Task: estimate the PET-OMAD-S (machine-learned potential) result for ordered PbSe0.5Te0.5 [R-3m].
Answer: incompressibility 42 GPa

Q: What does PBEsol give for Li2SrS2 [P-3m1]?
A: The incompressibility is 47 GPa.

Task: estimate the EAM (force field) result for AuAg4 [I4/m].
Answer: incompressibility 105 GPa

Task: estimate the rev-vdW-DF2 result for ordered Sn0.5Si0.5Se2 [I-4].
Answer: incompressibility 21 GPa